Calculated properties

monoclinic hafnia (P21/c), Ta–Zr complex (TaHf–ZrHf) | HSE06 hybrid DFT | (+/0) donor level above the valence band 4.56 eV | donor ionization energy (+/0) 1.13 eV | acceptor ionization energy (0/−) 5.15 eV | (0/−) acceptor level below the conduction band 0.54 eV